Simulation summary

Calculations on a free-standing Hf0.5Zr0.5O2 slab (parent phase: tetragonal P42/nmc, orientation: (101), cation layers: 6) (indices on the 3.6×3.6×5.2 Å cell, Hf/Zr in alternate planes, no passivation, 1 Be_Hf and 1 V_O per 45 Å² supercell, dopants directly beneath the surface cation layer) with PBEsol on r²SCAN+rVV10 geometries (remark: the same calculation in r2SCAN+rVV10 missed its lab check; the doped film is only metastable; the doped film is only metastable with the dopants in the middle; includes a rearrangement of a face with the dopants in the middle) yield a segregation energy from the film's middle (negative if favorable) of -0.939 eV per Be.
Calculations on a slab model of the orthorhombic Pca21 ZrO2 (001) surface (free-standing, 6 cation layers) (c as the polar axis, (1×2) cell, adsorbates: 2 OH⁻ (positive face) and 2 H⁺ (negative face), defects per 53 Å² cell: 1 Be_Zr and 1 V_O, dopant site: outermost cation layer at the positive polar face) with r²SCAN+rVV10 (remark: this method missed its lab check; includes a lasting rearrangement of the host; includes a rearrangement of a face with the dopants in the middle) yield a segregation energy from the film's middle (negative if favorable) of -0.726 eV per Be.
With LDA on r²SCAN+rVV10 geometries, we obtain for a free-standing (001) slab of monoclinic (P21/c) HfO2 with 6 cation layers (2 × 1 lateral supercell, no passivation, Be_Hf ×1 and V_O ×1 per 53 Å² cell, dopants in the outermost cation plane) (remark: the same calculation in r2SCAN+rVV10 missed its lab check; the doped film is only metastable with the dopants in the middle) a segregation energy from the film's middle (negative if favorable) of -2.670 eV per Be.